First-principles data

formula, space group, system, method, remark, energy of the lowest plasmon for the best-conducting or the mean polarisation [eV]
strontium copper germanide SrCu2Ge, R-3m, "wavelength: 633, thickness: 10", "PBEsol, for the best-conducting or the mean polarisation", -, 11.76
YPtGa intermetallic, Pnma, -, "r2SCAN, for the best-conducting or the mean polarisation", -, 14.25
NiSiTe, F-43m, -, "r2SCAN, for the best-conducting or the mean polarisation", -, 18.45
Ti2BiNCl2, P-3m1, -, "r2SCAN, for the best-conducting or the mean polarisation", -, 2.61
LuAu3, Pmmn, -, "r2SCAN+rVV10, for the best-conducting or the mean polarisation", -, 12.86
BaSbTe2, P4/mmm, "wavelength: 633, thickness: 10", "PBEsol, for the best-conducting or the mean polarisation", -, 13.22
zinc telluride Zn2Te, Fm-3m, -, "r2SCAN+rVV10, for the best-conducting or the mean polarisation", -, 13.48
CaSbTe2, P4/mmm, "wavelength: 800, thickness: 10", "PBEsol, for the best-conducting or the mean polarisation", -, 14.75
radium barium copper arsenide RaBaCu4As4, Cmmm, "wavelength: 633, thickness: 10", "PBEsol, for the best-conducting or the mean polarisation", -, 1.55
barium platinum phosphide BaPt2P2, I4/mmm, "wavelength: 633, thickness: 10", "PBEsol, for the best-conducting or the mean polarisation", -, 14.25
Y3CSb, Pm-3m, -, "r2SCAN, for the best-conducting or the mean polarisation", above a zero of ε1 at 0.97 eV that is too damped to count, 15.16
Nb2Ni, I4/mcm, -, "r2SCAN, for the best-conducting or the mean polarisation", above a zero of ε1 at 1.23 eV that is too damped to count, 19.44
PtPoI, P4_2/mmc, -, "r2SCAN+rVV10, for the best-conducting or the mean polarisation", -, 17.57
BaPtBi intermetallic, P6_3/mmc, "wavelength: 633, thickness: 10", "PBEsol, for the best-conducting or the mean polarisation", -, 2.54
Cs2Hg3PbBi4 intermetallic, P-4m2, -, "r2SCAN, for the best-conducting or the mean polarisation", above a zero of ε1 at 0.65 eV that is too damped to count, 9.03
MgPdAl intermetallic, Pnma, -, "r2SCAN, for the best-conducting or the mean polarisation", -, 15.90
Heusler AlAu2Sc, -, -, "r2SCAN, for the best-conducting or the mean polarisation", above a zero of ε1 at 2.76 eV that is too damped to count, 12.67
silver cadmium niobium fluoride AgCd2NbF6, R-3, -, "r2SCAN, for the best-conducting or the mean polarisation", -, 3.42
Li3CuAl5, P-3m1, -, "r2SCAN, for the best-conducting or the mean polarisation", -, 14.33
hafnium antimonide HfSb, P2_13, -, "r2SCAN, for the best-conducting or the mean polarisation", above a zero of ε1 at 0.89 eV that is too damped to count, 18.01
Pd3Mg3GeSb2, Imm2, "wavelength: 633, thickness: 10", "PBEsol, for the best-conducting or the mean polarisation", -, 2.19
LiAuZn intermetallic, P3m1, -, "r2SCAN, for the best-conducting or the mean polarisation", -, 10.39
tantalum tungsten telluride TaW2Te6, Cm, "wavelength: 633, thickness: 10", "r2SCAN, for the best-conducting or the mean polarisation", -, 0.63
HfBH, R-3m, "wavelength: 633, thickness: 10", "PBEsol, for the best-conducting or the mean polarisation", -, 20.90